tantalum oxide Ta2O5 (space group Pmmn), (100) slab, 9.6 Å film by PET-OMAD-S+D3(BJ) (machine-learned potential) (remark: doubtful) → specific surface energy 1.1 J/m²